{"formula": "cubic W", "sg": "Im-3m", "case": "stretched equally in all directions within (110), thickness unconstrained", "xc": "DFT-r2SCAN", "remark": "not checked against measurements; approximate; only a few wavevectors were tested", "true stress at the first instability (an elastic one) [GPa]": 29.9, "engineering biaxial strain at the first instability [%]": 9.6}
{"formula": "cubic NiAl", "sg": "Pm-3m", "case": "under uniaxial tension along [110], all other stress components relaxed", "xc": "DFT-r2SCAN", "remark": "not checked against measurements; approximate; only a few wavevectors were tested", "true stress at the first instability (by a soft phonon) [GPa]": 17.5, "engineering tensile strain at the first instability [%]": 8.6}
{"formula": "Cu", "sg": "Fm-3m", "case": "in shear on (110) along [001], other stresses relaxed", "xc": "DFT-r2SCAN", "remark": "not checked against measurements; approximate; only a few wavevectors were tested", "true stress at the first instability (an elastic one) [GPa]": 13.7, "engineering shear strain at the first instability [%]": 17.5}
{"formula": "cubic RuAl", "sg": "Pm-3m", "case": "sheared along [-1-11] on (112), cell otherwise free to relax", "xc": "DFT-r2SCAN", "remark": "not checked against measurements; approximate; only a few wavevectors were tested", "true stress at the first instability (by a soft phonon) [GPa]": 17.1, "engineering shear strain at the first instability [%]": 21.2}
{"formula": "HfO2", "sg": "P21/c", "case": "baddeleyite structure, axes a < b < c, β = 100°, in biaxial tension in (010), equal strains in the plane, free along its normal", "xc": "DFT-r2SCAN", "remark": "not checked against measurements; approximate; only a few wavevectors were tested", "true stress at the first instability (an elastic one) [GPa]": 13.9, "engineering biaxial strain at the first instability [%]": 4.9}
{"formula": "tetragonal MoSi2", "sg": "I4/mmm", "case": "C11b structure, equibiaxial tension in the (100) plane, out-of-plane stress relaxed", "xc": "DFT-r2SCAN", "remark": "not checked against measurements; approximate; only a few wavevectors were tested", "true stress at the first instability (by a soft phonon) [GPa]": 29.3, "engineering biaxial strain at the first instability [%]": 8.9}
{"formula": "cubic CaF2", "sg": "Fm-3m", "case": "fluorite lattice, pulled along [100], free to deform laterally and in shear", "xc": "DFT-r2SCAN", "remark": "not checked against measurements; approximate; only a few wavevectors were tested", "true stress at the first instability (by a soft phonon) [GPa]": 14.1, "engineering tensile strain at the first instability [%]": 10.3}
{"formula": "TiN", "sg": "Fm-3m", "case": "in biaxial tension in (100), equal strains in the plane, free along its normal", "xc": "DFT-r2SCAN", "remark": "not checked against measurements; approximate; only a few wavevectors were tested", "true stress at the first instability (by a soft phonon) [GPa]": 26.8, "engineering biaxial strain at the first instability [%]": 5.6}
{"formula": "cubic MgO", "sg": "Fm-3m", "case": "sheared along [1-10] on (110), cell otherwise free to relax", "xc": "DFT-r2SCAN", "remark": "not checked against measurements; approximate; only a few wavevectors were tested", "true stress at the first instability (by a soft phonon) [GPa]": 13.0, "engineering shear strain at the first instability [%]": 14.3}
{"formula": "cubic CoSi2", "sg": "Fm-3m", "case": "fluorite structure, [111] tension at a constant hydrostatic pressure of 8 GPa, other stress components relaxed, stress and strain relative to the hydrostatic state", "xc": "DFT-r2SCAN", "remark": "not checked against measurements; approximate; only a few wavevectors were tested", "true stress at the first instability (by a soft phonon) [GPa]": 37.7, "engineering tensile strain at the first instability [%]": 23.3}
{"formula": "TaC", "sg": "Fm-3m", "case": "in tension along [100], other stresses relaxed", "xc": "DFT-r2SCAN", "remark": "not checked against measurements; approximate; only a few wavevectors were tested", "true stress at the first instability (by a soft phonon) [GPa]": 26.8, "engineering tensile strain at the first instability [%]": 5.0}
{"formula": "cubic C", "sg": "Fd-3m", "case": "uniaxial deformation normal to the (110) planes, Poisson effect suppressed", "xc": "DFT-r2SCAN", "remark": "not checked against measurements; approximate; only a few wavevectors were tested", "true stress at the first instability (an elastic one) [GPa]": 115.0, "engineering tensile strain at the first instability [%]": 19.2}
{"formula": "cubic Ir", "sg": "Fm-3m", "case": "sheared along [100] on (001), cell otherwise free to relax", "xc": "DFT-r2SCAN", "remark": "not checked against measurements; approximate; only a few wavevectors were tested", "true stress at the first instability (by a soft phonon) [GPa]": 25.7, "engineering shear strain at the first instability [%]": 11.6}
{"formula": "cubic Al", "sg": "Fm-3m", "case": "uniaxial tension along [100] superimposed on a constant hydrostatic pressure of 4 GPa, other stress components relaxed, stress and strain relative to the hydrostatic state", "xc": "DFT-r2SCAN", "remark": "not checked against measurements; approximate; only a few wavevectors were tested", "true stress at the first instability (by a soft phonon) [GPa]": 14.9, "engineering tensile strain at the first instability [%]": 17.5}
{"formula": "rhombohedral Al2O3", "sg": "R-3c", "case": "corundum prototype, shear system (11-20)[1-100], all other strains free to relax", "xc": "DFT-r2SCAN", "remark": "not checked against measurements; approximate; only a few wavevectors were tested", "true stress at the first instability (an elastic one) [GPa]": 20.4, "engineering shear strain at the first instability [%]": 17.1}
{"formula": "TiSi2", "sg": "Fddd", "case": "C54 structure, axes b < a < c, in biaxial tension in (100), equal strains in the plane, free along its normal", "xc": "DFT-r2SCAN", "remark": "not checked against measurements; approximate; only a few wavevectors were tested", "true stress at the first instability (an elastic one) [GPa]": 23.8, "engineering biaxial strain at the first instability [%]": 8.3}